Formula & Symmetry & Case & Functional & Remark & Result \\
\hline
Ir & Fm$\bar{3}$m & (111) cleavage through a layer of interstitial H, H areal density 31.27 nm⁻², i.e. 2 per 2D primitive cell, uncharged cell, interlayer spacing 2.22 Å at the cut & r2SCAN meta-GGA & the guests by themselves already part the crystal & unrelaxed separation energy at an opening displacement of 0.25 Å 0.008 J/m^2; unrelaxed separation energy at an opening displacement of 0.45 Å 0.027 J/m^2; unrelaxed separation energy at an opening displacement of 0.58 Å 0.041 J/m^2; unrelaxed separation energy at an opening displacement of 0.65 Å 0.049 J/m^2; unrelaxed separation energy at an opening displacement of 0.9 Å 0.075 J/m^2; unrelaxed separation energy at an opening displacement of 1.4 Å 0.115 J/m^2 \\
CoSi$_{2}$ & Fm$\bar{3}$m & decohesion at a (111) layer of nitrogen atoms substituting for silicon, fluorite (C1) structure, 2.05 N atoms/nm², i.e. 1 per 4 primitive cells of the cleavage plane, no net charge in the cell, fracture between atomic planes separated by 1.53 Å, both surfaces terminated by Si & r2SCAN meta-GGA & r2SCAN probably overstates the clean faces' magnetism & unrelaxed separation energy at an opening displacement of 0.25 Å 0.425 J/m^2; unrelaxed separation energy at an opening displacement of 0.45 Å 1.021 J/m^2; unrelaxed separation energy at an opening displacement of 0.65 Å 1.618 J/m^2; unrelaxed separation energy at an opening displacement of 0.9 Å 2.232 J/m^2; unrelaxed separation energy at an opening displacement of 1.4 Å 2.949 J/m^2; unrelaxed separation energy at an opening displacement of 2.2 Å 3.289 J/m^2 \\
Rh & Fm-3m & cleavage through a sheet of In on Rh sites in the (111) plane, 4.0 In per nm² or 1 per 4 primitive cells of the plane, neutral cell, cut between atomic planes 2.19 Å apart & r2SCAN meta-GGA & r2SCAN probably overstates the clean faces' magnetism & unrelaxed W$_{sep}$ at large separation 4.075 J/m^2 \\